Within DFT (r2SCAN), an O atom (bonded to 3 In; 3.65 Å from the defect) at interstitial H (charge +1; as a hydroxyl; nearest metals Zn at 2.3 Å, Zn at 2.3 Å, Zn at 2.5 Å, In at 2.6 Å and Ga at 2.9 Å) in InGaZnO₄ (amorphous) (remark: not checked against measurements; a learned potential made the glass; without the cell's charged background, about 0.2 eV higher per unit of positive charge; with the core hole its sign may differ) is found to have an initial-state O 1s binding-energy shift (relative to its element's mean in the defect-free film) of -0.53 eV and an initial-state O 1s binding-energy shift (relative to the same atom without the defect) of 0.19 eV.
The reaction O-H* + MoCl5 → O-MoCl4* + HCl at a full inhibitor layer of 2,2,6,6-tetramethyl-3,5-heptanedione (enol) (bound by Hthd + OH* → C11H19O2* + H2O; 1.4 per nm²), less one molecule per cell, on amorphous SiO₂ with 4.1 OH per 100 Å² of surface (slab cell with a surface area of 1.45 nm²) was studied in rev-vdW-DF2//r2SCAN+rVV10 (remark: not checked against measurements; one patch of a glass that a learned potential made; the slab has a lower form), where its reaction energy (from the separated reactants to the separated products) equals -0.13 eV.